Calculated properties

r²SCAN run on Sr2La2Ag2Se5S [C2/m] finished: crystal density = 5.476 g/cm³, mean NN distance = 2.850 Å, cell parameter a = 18.76 Å, b = 4.225 Å, length of lattice vector c = 8.638 Å, β angle of the conventional unit cell = 103.9 °
HSE06 run on ScMoN₃ [Ama2, no. 40] finished: crystal density = 4.686 g/cm³, mean NN distance = 1.887 Å, cell parameter a = 3.579 Å, b = 14.29 Å, length of lattice vector c = 5.071 Å, mean Sc-site bond distance (CN = 6) = 2.259 Å
r²SCAN run on Sn₂Ge₄SiC [Fmm2, no. 42] finished: crystal density = 5.382 g/cm³, mean NN distance = 2.259 Å, cell parameter a = 7.869 Å, b = 7.961 Å, length of lattice vector c = 11.19 Å, mean separation ⟨d⟩ between carbon and its 2 closest neighbors = 2.063 Å
r²SCAN run on CuAgAl₁₀ [C2/m, no. 12] finished: crystal density = 3.909 g/cm³, mean NN distance = 2.743 Å, cell parameter a = 27.37 Å, b = 2.836 Å, length of lattice vector c = 4.903 Å, β angle of the conventional unit cell = 99.96 °
r²SCAN run on In₃Ga₃P₅Bi [Cm, no. 8] finished: crystal density = 5.144 g/cm³, mean NN distance = 2.447 Å, cell parameter a = 15.27 Å, b = 4.100 Å, length of lattice vector c = 9.821 Å, β angle of the conventional unit cell = 105.5 °
GGA-PBEsol run on AgCuC₂ [C2/m, no. 12] finished: crystal density = 7.155 g/cm³, mean NN distance = 2.022 Å, cell parameter a = 6.604 Å, b = 2.749 Å, length of lattice vector c = 5.581 Å, β angle of the conventional unit cell = 116.5 °
r²SCAN run on CsBaHgSb [F-43m] finished: crystal density = 6.105 g/cm³, mean NN distance = 3.741 Å, cell parameter a = 8.639 Å, mean Cs-site bond distance (CN = 8) = 3.741 Å
r²SCAN run on Cs₄Na₃LiSe₄ [I-42m, no. 121] finished: crystal density = 3.915 g/cm³, mean NN distance = 3.120 Å, cell parameter a = 6.976 Å, length of lattice vector c = 16.09 Å, mean separation ⟨d⟩ between sodium and its 4 closest neighbors = 2.920 Å, mean separation ⟨d⟩ between lithium and its 4 closest neighbors = 2.810 Å
r²SCAN run on Rb₂CrBr₄ [I4/mmm, no. 139] finished: crystal density = 3.791 g/cm³, mean NN distance = 2.859 Å, cell parameter a = 5.332 Å, length of lattice vector c = 16.72 Å, mean first-shell distance at the Br site = 2.643 Å
GGA-PBEsol run on NiGe₃Se₂Te₂ [Cm, no. 8] finished: crystal density = 6.779 g/cm³, mean NN distance = 2.634 Å, cell parameter a = 12.88 Å, b = 3.917 Å, length of lattice vector c = 6.813 Å, β angle of the conventional unit cell = 100.6 °
r²SCAN run on BaMg₂O₃ [Immm, no. 71] finished: crystal density = 4.915 g/cm³, mean NN distance = 2.149 Å, cell parameter a = 3.595 Å, b = 4.164 Å, length of lattice vector c = 10.56 Å, mean Ba-site bond distance (CN = 8) = 2.831 Å
r²SCAN run on GeSn₄SeTe₄ [I4mm, no. 107] finished: crystal density = 6.142 g/cm³, mean NN distance = 2.901 Å, cell parameter a = 4.417 Å, length of lattice vector c = 31.51 Å, mean Ge-site bond distance (CN = 6) = 3.116 Å
r²SCAN run on CoSnGe [F-43m, no. 216] finished: crystal density = 8.130 g/cm³, mean NN distance = 2.551 Å, mean separation ⟨d⟩ between tin and its 4 closest neighbors = 2.551 Å, mean separation ⟨d⟩ between germanium and its 4 closest neighbors = 2.551 Å
r²SCAN run on SnSeS [I2₁2₁2₁, no. 24] finished: crystal density = 4.128 g/cm³, mean NN distance = 2.460 Å, cell parameter a = 5.937 Å, b = 6.119 Å, length of lattice vector c = 10.18 Å, mean separation ⟨d⟩ between selenium and its 2 closest neighbors = 2.538 Å
r²SCAN run on Sr₂ScIn₃O₈ [Cm, no. 8] finished: crystal density = 6.217 g/cm³, mean NN distance = 2.177 Å, cell parameter a = 10.64 Å, b = 3.255 Å, length of lattice vector c = 10.68 Å, β angle of the conventional unit cell = 90.09 °
r²SCAN run on Ba2SSe [P4/mmm] finished: crystal density = 4.584 g/cm³, mean NN distance = 3.269 Å, cell parameter a = 4.623 Å, length of lattice vector c = 6.538 Å, mean Ba-site bond distance (CN = 6) = 3.269 Å